DFT results

r2SCAN+rVV10 with HSE06 band edges predicts that B substituting for S (BS) in Ge4Se3S (P-1) (alloy with ordered site occupancies) has a highest stable charge state of 1 e and a q_min (lowest stable charge state) of -3 e.
transition-state theory on r2SCAN+rVV10 gives the reaction O-H* + Ti(NMe2)4 → O-Ti(NMe2)3* + HNMe2 (Ti(NMe2)4 = tetrakis(dimethylamido)titanium) at a full inhibitor layer of bis(dimethylamino)dimethylsilane (bound by SiMe2(NMe2)2 + H* → SiC4H12N* + C2H7N; 2.1 per nm²) on amorphous SiO2 with 4.1 OH/nm² (supercell area 1.45 nm², p_gas = 10 Pa) (remark: not checked against measurements; an unconfirmed saddle; one patch of a glass that a learned potential made; the slab has a lower form; with estimated vibrations) an Arrhenius activation energy referenced to the adsorbed state at 250 °C of 0.47 eV, a log10 of the pre-exponential factor for the reaction from the adsorbed state in s⁻¹ at 250 °C of 11.2, a common logarithm of the forward reaction rate coefficient (per second, from the adsorbed state) at 250 °C of 6.7, a log10 of the reverse rate constant in s⁻¹ at 250 °C of 10.4 and a log10 of the reaction probability per surface collision at 250 °C of -6.3.
r2SCAN on HSE06 geometries predicts that Ge substituting for Si (GeSi) in beta-Si3N4 (P6_3/m) (charge -1, spin 1/2, about Cs symmetry, nucleus: Ge with 4 N at 1.88 to 1.92 Å, part of the defect and with the most spin) (remark: this charge is never the stable one; the isotropic part lacks core polarization) has an isotropic component of the germanium-73 hyperfine tensor of -642 MHz and a uniaxial part (A∥ − A_iso)/2 of the Ge-73 hyperfine tensor of -9.81 MHz.
scalar-relativistic r2SCAN gives a two-atom system of uncharged K and Pt in free space (lowest state found, E_int/Vnn, with Vnn the nuclear repulsion energy) (remark: not checked against measurements) a screening function φ(0.3 Å) of 0.120, a screening function φ(0.35 Å) of 0.0937, a screening function φ(0.4 Å) of 0.0739, a screening function φ(0.45 Å) of 0.0587, a screening function φ(0.5 Å) of 0.0472 and a screening function φ(0.6 Å) of 0.0316.
B3LYP-D4/C-PCM with no outer waters gives NbF6⁻ (aq) (octahedral, S = 0) a highest harmonic vibrational frequency of 655 cm⁻¹.
r2SCAN+rVV10 predicts that a polar o-phase (Pca21) HfO2 (010) film with 8 layers of metal ions and vacuum on both sides (without surface passivation, polar axis along [001]) (remark: not checked against measurements) has an average bond length d_avg in cation layer 1 from the surface (mean of both sides of the slab) of 2.075 angstrom, an average bond length d_avg in cation layer 2 from the surface (mean of both sides of the slab) of 2.127 angstrom, an average bond length d_avg in cation layer 3 from the surface (mean of both sides of the slab) of 2.135 angstrom and an average bond length d_avg in cation layer 4 from the surface (mean of both sides of the slab) of 2.131 angstrom.
HSE predicts that an In atom (bonded to 5 O at 2.09 to 2.18 Å; 1.5 Å into the amorphous In3GaZn2O8 from the interface) in a stack of amorphous HfO2 on amorphous In3GaZn2O8 (remark: one small model of the interface) has a ground-state intrinsic atomic orbital (IAO) charge on the indium atom of 1.16 e.
r²SCAN predicts that a Zn atom (bonded to 4 O; 3.98 Å from the defect) at interstitial H (charge -1; as H on metal; nearest metals Ga at 1.7 Å, Ga at 1.7 Å, Ga at 2.8 Å, Ga at 3.1 Å and Zn at 3.3 Å) in amorphous oxide with a metal composition of In:Ga:Zn = 2:1:1 (remark: such values missed their lab check; a learned potential made the glass; usually not the lowest form at this charge) has a nuclear quadrupole coupling constant C_Q of ⁶⁷Zn of 26.3 MHz and a quadrupolar asymmetry parameter ηQ of 0.27.
r²SCAN predicts that a Ge dangling bond (Ge_3≡Ge•) with added H near the HfO2/Ge(001) interface (0.6 Å deep in Ge, interface 2, bottom Ge(001)/HfO2 interface) (remark: one site in one model; this method missed its lab check) has a d(Ge-H), q = 0 of 1.542 angstrom, a harmonic Ge–H stretching wavenumber in charge state 0 of 2021 cm⁻¹, an anharmonic germanium-hydrogen stretching wavenumber, charge 0 of 1945 cm⁻¹, a harmonic Ge–deuterium stretch wavenumber, q = 0 of 1439 cm⁻¹ and an anharmonic stretch wavenumber of the Ge-D bond, charge 0 of 1400 cm⁻¹.
LC-ωPBE-D3(BJ)/SMD//B3LYP-D4 predicts that the oxidation of the Si–Ge bond in the SiGe cluster model SiHF2-GeH3 by H2O2 in aqueous solution (stepwise oxidation mechanism, 3 additional explicit waters, etchant concentration 1 mol/L) (remark: this method missed its lab check; the change with temperature is unreliable; ωB97M-V's barriers for Ge and SiGe are far above those from measured etch rates) has a log₁₀(k_TST/s⁻¹) per bond (80 °C, [etchant] = 1 M) of -0.3.
r²SCAN predicts that aluminum-doped wurtzite Ga0.75Sc0.25N (16.7% of cation sites) (stress-free, one Ga28Sc12Al8N48 SQS, homogeneous ferroelectric reversal along the path through the layered-hexagonal nonpolar reference) has a c-axis spontaneous polarization, half the polarization change on switching of 120.5 μC/cm2.
r²SCAN gives an O atom (bonded to 2 In, 1 Ga and 1 Zn; 3.04 Å from the defect) at interstitial H (charge +1; as a hydroxyl; nearest metals Ga at 2.4 Å, Zn at 2.7 Å, Zn at 2.8 Å, Zn at 2.9 Å and Ga at 3.0 Å) in amorphous oxide with a metal composition of In:Ga:Zn = 3:1:1 (remark: not checked against measurements; a learned potential made the glass; without the cell's charged background, about 0.2 eV higher per unit of positive charge; with the core hole its sign may differ) an initial-state O 1s core-level binding energy shift relative to the O average in the defect-free film of -0.06 eV and an initial-state chemical shift of the O 1s XPS binding energy from the same atom's defect-free value of 0.07 eV.
PBEsol on r2SCAN+rVV10 geometries predicts that a polar o-phase (Pca21) ZrO2 (111) film with 2 layers of metal ions and vacuum on both sides (polar axis [001], H2O-covered surfaces (4 H2O/46 Å² each)) (remark: the same calculation in r2SCAN+rVV10 missed its lab check; includes the effect of the field from its faces' net charge) has an average adsorption energy E_ads per H2O molecule, referenced to the clean slab (negative if favourable) of -1.091 eV.
r2SCAN + Landauer transport gives chlorine incorporated on aluminum sites at the Σ9 symmetric tilt GB (plane (221), rotation axis [1-10]) in CsCl-type NiAl (areal solute density 1.35 atoms/nm²) (remark: this method missed its lab check on pure metals' clean boundaries; a lower structure may exist; may not be converged) a segregation-induced change in GB specific resistance of 0.030 fΩ m², a Sharvin-corrected specific resistance of 1.14 fΩ m², a mean reflection coefficient for electrons of 54.8 % and a specific Landauer conductance (per unit area) of 0.4791 ×10¹⁵ S/m².
ωB97M-V/SMD//B3LYP-D4 gives the aqueous cleavage of the Si-N bond of Si(NH2)2F-NHSiH3 (a cluster model of silicon nitride) by acid hydrolysis with H3O⁺ (4 further explicit waters, etchant at 1 mol/L, associative path) (remark: this method missed its lab check; probably overstates the barrier, as another protonated group would leave first; ωB97M-V's Si-N barriers are far below those from measured etch rates) a gas-phase electronic energy term in the Gibbs free energy barrier ΔG‡ at 25 °C of 48.0 kJ/mol, an implicit solvation term in ΔG‡ (25 °C) of 6.6 kJ/mol, a ΔZPE term of the free-energy barrier ΔG‡ at 25 °C of -15.8 kJ/mol, a thermal enthalpy correction to ΔG‡ (excluding ZPE) at 25 °C of 2.0 kJ/mol and a −TΔS‡ at 25 °C of -6.4 kJ/mol.
RPBE//r2SCAN+rVV10 gives the etch step H(g) → H (on its neighbour Si), with the surface's Si-Si parted (the first reaction of H• near the Si-Si back bond of (*Si)2(*SiF)SiF) on Si(100)-(2×1) surface with every surface dimer terminated by one F per atom (1.18 nm² surface cell) (remark: not checked against measurements) a reaction energy from the separated reactants to the product of -0.86 eV.